Calculated properties

crystal & space group & case & functional & remark & ²⁷Al Fermi contact coupling A_iso [MHz] & axial hyperfine coupling constant b of ²⁷Al with A∥ = a + 2b [MHz] \\
\hline
α-Al2O3 & R-3c & vacancy of Al, charge +2, spin 3/2, about C1 symmetry, nucleus: Al with 6 O at 1.82 to 1.99 Å, 1.94 Å from the atom with the most spin & DD-PBE0 on HSE06 geometries & a lower, rearranged state exists; the state is in doubt; the isotropic part lacks core polarization & -8.06 & 0.47 \\
wurtzite AlN & P6₃mc & aluminum vacancy defect, charge -2, spin 1/2, about Cs symmetry, nucleus: Al with 4 N at 1.87 to 1.90 Å, 1.87 Å from the atom with the most spin, mean of 2 alike & DD-PBE0 on HSE06 geometries & the isotropic part lacks core polarization & -29.0 & 1.19 \\